Calculated properties

With DFT (PBEsol), we obtain for Mn₂Co₃Si (manganese cobalt silicide) (space group #65) an electronic DOS in a window of about ±0.4 eV centered on the Fermi energy of 0.567 states/eV per atom, a degree of spin polarisation around E_F of 71.43 %, an arithmetic mean of the Voigt and Reuss shear moduli of 116.5 GPa, a Hill-averaged Young's modulus of 299.4 GPa, a maximum spin magnetic moment on a single atom of 2.997 μB and a polycrystalline Poisson's ratio ν (Hill average) of 0.285. With hybrid DFT (HSE06), we obtain for Sc₂FeSiGe (space group #12) an electronic DOS in a window of about ±0.4 eV centered on the Fermi energy of 0.365 states/eV per atom. With hybrid DFT (HSE06), we obtain for a neutral Al vacancy (next to 6 Al, 2 Pt, 4 Rh and 2 Ru) in RuRhPtAl3 (space group Amm2) (24-atom cell) an electronic DOS in a window of about ±0.4 eV centered on the Fermi energy of 0.159 states/eV per atom. With OFR2, we obtain for VWRu₆ intermetallic (space group #187) an electronic DOS in a window of about ±0.4 eV centered on the Fermi energy of 1.165 states/eV per atom. With SG4, we obtain for Zr₅TiSi₄ (zirconium titanium silicide) (space group #83) an electronic DOS in a window of about ±0.4 eV centered on the Fermi energy of 0.761 states/eV per atom and a ΔH_mix relative to Ti₃Si₂ (P4/mbm) and Zr₃Si₂ (P4/mbm) of 4.256 meV per atom. With hybrid DFT (HSE06), we obtain for Hf4InN3 (space group P63/mmc) an electronic DOS in a window of about ±0.4 eV centered on the Fermi energy of 0.191 states/eV per atom. Calculations on Li-site Mg (Mg_Li) in LiWF₆ (lithium tungsten fluoride) (space group #225) (1 in 4) with DFT (PBEsol) (remark: doubtful: the average over energy may be far from the value at the Fermi level itself, and can even change the other way) yield an electronic DOS in a window of about ±0.4 eV centered on the Fermi energy of 0.969 states/eV per atom. With DFT (r2SCAN), we obtain for Zr₅Al intermetallic (space group #189) an electronic DOS in a window of about ±0.4 eV centered on the Fermi energy of 0.863 states/eV per atom. With DFT (PBEsol), we obtain for Sr₂AgZn intermetallic (space group #123) an electronic DOS in a window of about ±0.4 eV centered on the Fermi energy of 0.726 states/eV per atom. Calculations on W₄PtCuAl₁₀ intermetallic (space group #69) with r²SCAN+SOC yield an electronic DOS in a window of about ±0.4 eV centered on the Fermi energy of 0.286 states/eV per atom. Calculations on P-site B (B_P) (site 1 of 2) in La₄P₃F (space group #65) (1 in 12) with hybrid DFT (HSE06) yield an electronic DOS in a window of about ±0.4 eV centered on the Fermi energy of 0.312 states/eV per atom. Calculations on Ba-site Y (Y_Ba) in double perovskite Ba₂NiOsO₆ (1 in 8) with DFT (PBEsol) yield an electronic DOS in a window of about ±0.4 eV centered on the Fermi energy of 0.479 states/eV per atom, a degree of spin polarisation around E_F of 36.02 %, a net μ_spin per cell of 16.2 μB and a maximum spin magnetic moment on a single atom of 1.606 μB. Calculations on ScPd14Zn (space group P4/mmm) with TM yield an electronic DOS in a window of about ±0.4 eV centered on the Fermi energy of 1.077 states/eV per atom. With hybrid DFT (HSE06), we obtain for a neutral Ti vacancy defect (v_Ti) (6-fold site) in Ti₅Pt₃ intermetallic (space group #115) (32-atom cell) an electronic DOS in a window of about ±0.4 eV centered on the Fermi energy of 0.594 states/eV per atom. With vdW-DF-C09, we obtain for a neutral S self-interstitial (Sᵢ) in Ta₂W₂SSe₇ (space group #156) (36-atom cell) an electronic DOS in a window of about ±0.4 eV centered on the Fermi energy of 0.372 states/eV per atom. With hybrid DFT (HSE06), we obtain for the neutral O interstitial (Oᵢ) in MnGa₄Al intermetallic (space group #140) (24-atom cell) an electronic DOS in a window of about ±0.4 eV centered on the Fermi energy of 0.335 states/eV per atom, a degree of spin polarisation around E_F of -32.27 % and a maximum spin magnetic moment on a single atom of 2.940 μB. With DFT (PBEsol), we obtain for WTiO₄ (tungsten titanium oxide) (space group #109) an electronic DOS in a window of about ±0.4 eV centered on the Fermi energy of 0.510 states/eV per atom, an arithmetic mean of the Voigt and Reuss shear moduli of 103.1 GPa, a Hill-averaged Young's modulus of 272.2 GPa, a second-order elastic constant C11 of 529.5 GPa, a second-order elastic constant C12 of 52.20 GPa and a second-order elastic constant C13 of 188.3 GPa. Calculations on Ga-site Si (Si_Ga) in SrMnGa₂Ge (strontium manganese gallium germanide) (space group #10) (1 in 12) with DFT (r2SCAN) (remark: doubtful) yield an electronic DOS in a window of about ±0.4 eV centered on the Fermi energy of 0.387 states/eV per atom, a degree of spin polarisation around E_F of 7.84 %, a net μ_spin per cell of 3.646 μB and a maximum spin magnetic moment on a single atom of 2.537 μB. With DFT (r2SCAN), we obtain for Al-site Pt (Pt_Al) (site 1 of 2) in D022 VAl₃ (space group #139) (1 in 27) an electronic DOS in a window of about ±0.4 eV centered on the Fermi energy of 0.426 states/eV per atom. With HISS, we obtain for a neutral He interstitial in Ru5Rh7 (space group P2/m) (24-atom cell) an electronic DOS in a window of about ±0.4 eV centered on the Fermi energy of 0.669 states/eV per atom. With rev-vdW-DF2, we obtain for Si-site Al (Al_Si) in TiNb₂Si₂ (titanium niobium silicide) (space group #127) (1 in 12) an electronic DOS in a window of about ±0.4 eV centered on the Fermi energy of 0.368 states/eV per atom. Calculations on In substituting for Mg in MgZr6Al (space group P4/mmm) (1 in 4) with BLYP yield an electronic DOS in a window of about ±0.4 eV centered on the Fermi energy of 0.965 states/eV per atom. Calculations on a neutral S vacancy defect (v_S) in UAsS (space group #129) (24-atom cell) with DFT (r2SCAN) yield an electronic DOS in a window of about ±0.4 eV centered on the Fermi energy of 0.738 states/eV per atom, a degree of spin polarisation around E_F of 70.56 %, a net μ_spin per cell of 22.89 μB and a maximum spin magnetic moment on a single atom of 2.671 μB. With DFT (PBEsol), we obtain for N-site S (S_N) in H₄FeNBr₃ (space group #173) (1 in 4) an electronic DOS in a window of about ±0.4 eV centered on the Fermi energy of 0.191 states/eV per atom, a degree of spin polarisation around E_F of -99.83 %, a net μ_spin per cell of 15 μB and a maximum spin magnetic moment on a single atom of 3.339 μB.